Relaxed structures from a DFT study of a free-standing (100) film of 6 cation layers cut from antipolar orthorhombic (Pbca) ZrO2; indexed on a 10.1 × 5.3 × 5.1 Å cell, at -3% biaxial strain, bare

They can include metastable forms, forms that only their symmetry keeps from distorting, and reference structures, such as a clean host or a free molecule. Many lattices were held, and may come from another functional. Learned potentials proposed many of the starting structures, and made any amorphous part.

A film (24 O and 12 Zr atoms), relaxed in r2SCAN+rVV10:
36
Lattice="4.9327 0 0 0 5.1048 0 0 0 29.3" pbc="T T F"
O 2.644 4.011 6.98
O 0.212 1.629 7.147
Zr 1.47 0.212 7.898
Zr 3.863 2.827 8.105
O 0.011 4.392 8.841
O 2.571 1.47 9.015
O 2.564 4.036 9.617
O 4.881 1.957 9.919
Zr 3.813 0.236 10.563
Zr 1.47 2.825 10.829
O 0.61 4.848 11.467
O 2.851 1.575 11.743
O 2.978 4.107 12.361
O 0.593 2.68 12.692
Zr 1.154 4.655 13.45
Zr 3.597 2.435 13.485
O 4.791 0.895 14.447
O 2.335 1.02 14.473
O 2.35 3.506 14.859
O 4.82 3.582 14.898
Zr 1.079 2.112 15.876
Zr 3.571 4.976 15.869
O 1.707 0.288 16.827
O 4.124 1.627 16.817
O 4.2 4.107 17.643
O 1.642 2.766 17.718
Zr 0.983 4.761 18.58
Zr 3.5 2.475 18.679
O 4.723 1.015 19.456
O 2.386 3.949 19.768
O 2.387 1.379 20.294
O 4.799 3.613 20.267
Zr 3.64 0.003 21.181
Zr 1.251 2.624 21.357
O 4.924 1.24 22.141
O 2.462 3.886 22.32

A film (24 O and 12 Zr atoms), relaxed in r2SCAN+rVV10:
36
Lattice="4.9327 0 0 0 5.1048 0 0 0 29.4" pbc="T T F"
O 2.765 3.888 7.01
O 0.326 1.498 7.169
Zr 1.585 0.088 7.926
Zr 3.983 2.7 8.131
O 0.143 4.254 8.885
O 2.696 1.342 9.028
O 2.69 3.911 9.649
O 0.079 1.817 9.937
Zr 3.936 0.113 10.591
Zr 1.577 2.715 10.856
O 0.719 4.723 11.523
O 2.97 1.465 11.744
O 3.089 3.992 12.399
O 0.717 2.546 12.724
Zr 3.716 2.309 13.491
Zr 1.273 4.519 13.508
O 4.914 0.789 14.512
O 2.472 0.893 14.469
O 2.484 3.342 14.888
O 4.927 3.445 14.93
Zr 1.193 1.966 15.892
Zr 3.683 4.862 15.909
O 1.748 5.099 16.675
O 4.309 1.44 17
O 4.427 4.018 17.657
O 1.746 2.17 17.877
Zr 0.888 0.163 18.543
Zr 3.462 2.666 18.81
O 2.385 4.369 19.463
O 4.707 1.358 19.751
O 4.699 3.894 20.374
O 2.322 1.702 20.515
Zr 3.413 0.148 21.269
Zr 0.879 2.64 21.474
O 2.138 4.05 22.233
O 4.632 1.335 22.39

A film (24 O and 12 Zr atoms), relaxed in r2SCAN+rVV10:
36
Lattice="4.9327 0 0 0 5.1048 0 0 0 29.2" pbc="T T F"
O 2.462 1.275 7.01
O 4.928 3.828 7.01
Zr 3.694 2.551 7.968
Zr 1.228 5.104 7.968
O 4.93 1.277 8.925
O 2.463 3.829 8.925
O 2.464 1.277 9.648
O 4.93 3.83 9.648
Zr 3.698 0.002 10.637
Zr 1.232 2.555 10.637
O 0 1.277 11.649
O 2.466 3.83 11.649
O 2.466 1.277 12.262
O 0 3.83 12.262
Zr 1.234 0 13.282
Zr 3.7 2.553 13.282
O 0.001 1.277 14.307
O 2.467 3.829 14.307
O 2.467 1.277 14.893
O 0.001 3.829 14.893
Zr 3.701 0.001 15.918
Zr 1.234 2.554 15.919
O 0.002 1.277 16.938
O 2.468 3.829 16.938
O 2.469 1.276 17.551
O 0.002 3.829 17.551
Zr 3.703 2.551 18.563
Zr 1.237 5.104 18.563
O 0.004 1.276 19.552
O 2.471 3.829 19.552
O 2.471 1.277 20.275
O 0.005 3.829 20.275
Zr 3.705 0.002 21.232
Zr 1.239 2.554 21.232
O 0.005 1.278 22.19
O 2.472 3.83 22.19
